DFT results

GGA-PBEsol run on MoGd2O2 in I4/mmm, -1% uniaxial strain parallel to [001] finished: mean atomic volume = 18.9 Å³/atom
GFN1-xTB (tight binding) run on In2Ga3P4As in Cm, +2% uniaxial strain along [100], other dimensions held finished: energy relative to the unstrained structure = 3.609 meV/atom, longitudinal stress in uniaxial tension (+) or compression (−) = 2.396 GPa
r2SCAN+SOC run on Mg2Sr2SiGe in P21/m finished: density of states N(E) averaged over approximately EF ± 0.4 eV = 0.081 states/eV per atom
r2SCAN+rVV10 run on RuMnBr6 in C2/m finished: mean atomic volume = 27.2 Å³/atom
HSE run on CoFCl in P21/m, magnetic moments in a 90° spiral finished: calculated energy band gap = 3.76 eV
GGA-PBEsol run on CrCu3Te4 in P-43m finished: lattice constant a = 5.809 Å, calculated density = 6.378 g/cm³, average nearest-neighbour interatomic distance = 2.527 Å
r²SCAN run on Ni3Sb4 in C2/m, at 7.5 GPa finished: lattice constant a = 12.03 Å, unit cell dimension b = 3.952 Å, lattice parameter c = 5.332 Å, calculated density = 8.992 g/cm³, average nearest-neighbour interatomic distance = 2.543 Å, d_min(Sb–first shell) = 2.502 Å
GGA-PBEsol run on NbV5Ta in P-1, at 5 GPa finished: mean atomic volume = 14.0 Å³/atom
r2SCAN+D3(BJ) run on HgSrGeSe4 in Ama2, at 3 GPa finished: electron effective mass = 0.43 m_e
r2SCAN+SOC run on Fr4CdP2 in R-3m finished: mean atomic volume = 47.6 Å³/atom
LDA run on V5CoGe2 in P-4m2, on the lattice of V5CoSi2 finished: calculated energy band gap = 0.00 eV
HSE03 run on Pb2ZnTi in P4/mmm (remark: without LO-TO splitting) finished: highest Γ-point phonon frequency = 167 cm⁻¹
vdW-DF-C09 run on IrCsF6 in R-3m finished: net magnetic moment μ = 0.25 μ_B/atom
GFN1-xTB (tight binding) run on Si7C in Pm, at 7.5 GPa finished: density of states N(E) averaged over approximately EF ± 0.2 eV = 0.076 states/eV per atom
HSE run on InCu2AgPd2 in P-6m2 finished: calculated energy band gap = 0.00 eV
r²SCAN run on Pd4Zn3Ag2 in Immm, on the lattice of Pd4Cd3Ag2 finished: average nearest-neighbour interatomic distance = 2.730 Å, average Zn-site bond length (12 nearest neighbors) = 2.881 Å